{"compound": "CaPtPb2O6", "space_group": "Cmmm, No. 65", "system": "neutral Ca antisite on the Pb site, periodic cell with 30 atoms", "method": "HSE06", "average DOS within approximately ±0.4 eV of the Fermi level [states/eV per atom]": 0.331}
{"compound": "Zr2GaC", "space_group": "R-3m", "system": "Cd substituting for Ga, 25% Cd", "method": "PBEsol", "average DOS within approximately ±0.4 eV of the Fermi level [states/eV per atom]": 0.430}
{"compound": "Hf2NiSi2", "space_group": "P4/mbm", "system": "neutral Ni-on-Si antisite, 30-atom cell", "method": "PBEsol", "average DOS within approximately ±0.4 eV of the Fermi level [states/eV per atom]": 0.419}
{"compound": "Rb2AgCoCl6", "space_group": "Fm-3m, No. 225", "system": "O-on-Cl substitution, sublattice concentration 1/24", "method": "PBEsol", "remark": "doubtful", "substitution energy [eV]": 0.72}
{"compound": "NiAg8", "space_group": "I4/mmm, No. 139", "method": "PET-OMat-S (machine-learned potential)", "enthalpy of formation [eV per atom]": 0.07}
{"compound": "KTlCl2", "space_group": "P4/mmm, No. 123", "system": "Rb-on-K substitution, sublattice concentration 1/8", "method": "r2SCAN", "a-axis lattice constant [Å]": 5.396, "c lattice constant [Å]": 3.812, "average nearest-neighbor distance at the 8-coordinate dopant site [Å]": 3.353, "atomic volume change ΔΩ/Ω_0 [%]": 0.752}
{"compound": "Ru2Al3", "space_group": "I4/mmm", "system": "Na substituting for Ru, 1 in 10", "method": "mBEEF", "average DOS within approximately ±0.4 eV of the Fermi level [states/eV per atom]": 0.297}
{"compound": "WCu4Al3", "space_group": "P4/mmm", "system": "(110) surface, 9.7 Å film", "method": "HSE06", "remark": "doubtful", "average DOS within approximately ±0.2 eV of the Fermi level [states/eV per atom]": 0.199}
{"compound": "sodium chromate (Na2CrO4)", "space_group": "I-42m, No. 121", "system": "(100)-oriented surface, t_film = 11.0 Å", "method": "r²SCAN+rVV10", "specific surface energy [J/m^2]": 0.34}
{"compound": "Hf4CN3", "space_group": "P-3m1, No. 164", "system": "(10-10)-oriented surface, t_film = 13.6 Å", "method": "r2SCAN", "calculated band-gap energy [eV]": 0.00}
{"compound": "Np2NSb", "space_group": "R-3m", "system": "(11-20) surface, 6.7 Å film", "method": "LDA", "calculated band-gap energy [eV]": 0.00}
{"compound": "CaHf3N4", "space_group": "P6_3/mmc, No. 194", "system": "neutral Ca vacancy, periodic cell with 48 atoms", "method": "MS-B86bl", "average DOS within approximately ±0.4 eV of the Fermi level [states/eV per atom]": 0.204}
{"compound": "Li5CuO4", "space_group": "P-1", "system": "(100) surface, 6.6 Å film", "method": "PBEsol+U+D3(BJ)", "remark": "doubtful: it includes the strain energy of another functional's geometry", "specific surface energy [J/m^2]": 1.19}
{"compound": "MgPt4Pd4", "space_group": "I4/mmm, No. 139", "method": "MACE-MPA-0 (machine-learned potential)", "remark": "without LO-TO splitting", "top zone-centre optical mode [cm⁻¹]": 261}
{"compound": "Cr3Si", "space_group": "Pm-3n", "system": "Pt substituting for Si, 1 in 8", "method": "HSE06", "average DOS within approximately ±0.4 eV of the Fermi level [states/eV per atom]": 0.511}
{"compound": "Y10Ga3Bi3", "space_group": "P-62m", "system": "Lu substituting for Y (next to 3 Bi, 2 Ga and 10 Y), 1 in 20", "method": "SevenNet-0 (machine-learned potential)", "substitution energy [eV]": 0.22}
{"compound": "Ti5Si3", "space_group": "P63/mcm", "system": "Pb substituting for Ti (8-fold site), 1 in 30", "method": "PET-MAD-S 1.6 (machine-learned potential)", "substitution energy [eV]": 3.97}
{"compound": "Cu2CdGeSe2Te2", "space_group": "Fmm2, No. 42", "system": "Bi-on-Te substitution, sublattice concentration 1/8", "method": "r²SCAN+SOC", "remark": "doubtful: it includes the strain energy of another functional's geometry", "substitution energy [eV]": 1.26}
{"compound": "Au6Zn8Ga", "space_group": "R-3, No. 148", "method": "r2SCAN", "enthalpy of formation [eV per atom]": -0.20}
{"compound": "TaIrSi", "space_group": "Pnma", "system": "Ag substituting for Ta, 12.5% Ag", "method": "HSE06", "average DOS within approximately ±0.4 eV of the Fermi level [states/eV per atom]": 0.272}
{"compound": "Hf2Nb2C3", "space_group": "C2/m", "system": "(001) surface, 16.0 Å film", "method": "PBEsol", "average DOS within approximately ±0.2 eV of the Fermi level [states/eV per atom]": 0.499}
{"compound": "NbMoSe2Te2", "space_group": "P-6m2, No. 187", "system": "Cl-on-Te substitution, sublattice concentration 1/8", "method": "LDA", "remark": "doubtful: the cells may differ in a second way, such as a distortion that only some of them made, so their differences needn't come from the stated change", "average DOS within approximately ±0.4 eV of the Fermi level [states/eV per atom]": 0.414}
{"compound": "SrY2S3", "space_group": "P-3m1, No. 164", "system": "Se-on-S substitution (next to 6 Y), sublattice concentration 1/12", "method": "LDA", "remark": "doubtful: it includes the strain energy of another functional's geometry", "substitution energy [eV]": 1.01}
{"compound": "Sc3CoIn2", "space_group": "P4/mmm, No. 123", "system": "neutral Sc vacancy (12-fold site), relative to the pure elements, supercell of 24 atoms", "method": "MACE-MPA-0 (machine-learned potential)", "energy of formation [eV]": 1.45}
{"compound": "La2YRh4Sb3", "space_group": "P-4m2", "system": "neutral Rh interstitial, 30-atom cell, from the pure elements", "method": "optPBE-vdW", "remark": "doubtful: it includes the strain energy of another functional's geometry", "energy of formation [eV]": -0.20}
{"compound": "Y3ScAl4", "space_group": "P4/mmm, No. 123", "system": "(110)-oriented surface, t_film = 12.4 Å", "method": "AM05", "electron work function [eV]": 3.03}
{"compound": "Na2Sb2Se3S", "space_group": "Pm, No. 6", "method": "LAK", "remark": "doubtful: it includes the strain energy of another functional's geometry", "energy relative to the composition-weighted average of NaSbSe2 and NaSbS2 in their R-3m forms [meV per atom]": -4.155}
{"compound": "MgAuZn2", "space_group": "I4/mmm, No. 139", "system": "(100)-oriented surface, t_film = 4.0 Å", "method": "HISS+SOC", "remark": "doubtful", "electron work function [eV]": 3.65}
{"compound": "Pd2Au3Cu", "space_group": "C2/m, No. 12", "system": "Cd-on-Pd substitution (site 1 of 3), sublattice concentration 1/12", "method": "vdW-DF-cx", "average DOS within approximately ±0.4 eV of the Fermi level [states/eV per atom]": 0.408}
{"compound": "La2AgP2O", "space_group": "C2/m, No. 12", "system": "(110)-oriented surface, t_film = 12.1 Å", "method": "MS0", "calculated minimum direct band gap [eV]": 0.904}
{"compound": "Pd13Te3", "space_group": "Fd-3m, No. 227", "system": "Br-on-Te substitution (site 2 of 2), sublattice concentration 1/6", "method": "optB88-vdW", "remark": "doubtful: it includes the strain energy of another functional's geometry", "substitution energy [eV]": 1.28}
{"compound": "Ba2CaMoO6", "space_group": "C2/m", "system": "(010) surface, 5.9 Å film", "method": "PBEsol", "calculated band-gap energy [eV]": 2.63}